Computed values

crystal; space group; case; functional; remark; result
clean W(110) surface; -; "reaction HfCp(NMe2)3 → C11H22HfN3* + H* (by C-H scission; HfCp(NMe2)3 = (cyclopentadienyl)tris(dimethylamido)hafnium) at a full inhibitor layer of acetic acid (bound by AcOH → C2H3O2* + ½ H2; 7.4 per nm²), less one molecule per cell,, 1.48 nm² cell"; r²SCAN+rVV10; "not checked against measurements; a product has no bond to the surface, and might desorb"; ΔE_rxn (separated reactants → adsorbed products) 0.50 eV
Al3Hf; I4/mmm; site-exchange disorder, D022 structure, long-range order parameter 0.75, where 1 is ordered and 0 random; r²SCAN on PBEsol geometries; -; "approximate Hf share of the projected DOS at the Fermi level 76 %; approximate Al share of the projected DOS at the Fermi level 24 %"
amorphous SiO2 with 2.1 OSiMe3 and 2.1 OH per nm², with adsorbed H2O; -; coverage 0.69 per nm², intact; r²SCAN+rVV10; "not checked against measurements; distant slab atoms move, so it may depend on the cell's size; one small patch, and a learned potential made the glass; the surface is metastable, as it has a lower form"; electronic adsorption energy ΔE_ads, exothermic negative -0.61 eV
AlH3(N(CH3)3) adsorbed on Mo(110); -; -; RPBE//rev-vdW-DF2; "the same calculation in rev-vdW-DF2 missed its lab check on binding energies; some starts fell apart, so it may be short-lived"; "harmonic Gibbs free energy of adsorption at 10 Pa and 200 °C -1.26 eV; harmonic Gibbs free energy of adsorption at 10 Pa and 300 °C -0.99 eV; harmonic Gibbs free energy of adsorption at 10 Pa and 400 °C -0.73 eV"
dissociative electron attachment to gas-phase InH2(AsH3) yielding H⁻ and InH(AsH3); -; -; ωB97M-V//ωB97X-D3(BJ); not checked against measurements; thermodynamic threshold energy at 0 K 0.79 eV
LaIr2Si2; P4/nmm; r2SCAN structure; HSE06 hybrid DFT; -; Fermi velocity averaged over the Fermi surface 5.50 ×10⁵ m/s
aqueous cleavage of the Si-O bond of Si(CH2SiH3)(OH)2-OSiH3 (a cluster model of a low-k film or a silane's monolayer) by HF2⁻; -; 3 further explicit waters, etchant at 1 mol/L, associative path; ωB97M-V/SMD//B3LYP-D4; "this method missed its lab check; a lower path may exist"; "maximum Gibbs energy rise from the reactants or any minimum to a later transition state at 25 °C 78.1 kJ mol⁻¹; log10 of the per-bond transition state theory rate in s⁻¹ at 25 °C in 1 M etchant -0.9; per-bond log_10(k_TST/L mol⁻¹ s⁻¹) at 25 °C in the dilute limit -0.9"
baddeleyite-type HfO2; -; Cd_Hf, in its lowest form at each charge; r2SCAN meta-GGA; not checked against measurements; "relaxation volume in charge state 0 7.7 Å³; strain derivative of the formation energy in charge state 0 under tensile biaxial strain in the (001) plane -180 meV/%; ∂E_form/∂ε for [100] uniaxial loading with free lateral relaxation, tensile strain positive, charge 0 -86 meV/%"